Calculated properties

CrVF5 (C2/c), element: V
functional: r2SCAN+U (U by linear response)
r²SCAN+U bandgap Eg (U from r²SCAN linear response, no V): 4.31 eV

NaVSe2 (R-3m), element: V
functional: r2SCAN+U (U by linear response)
r²SCAN+U bandgap Eg (U from r²SCAN linear response, no V): 0.76 eV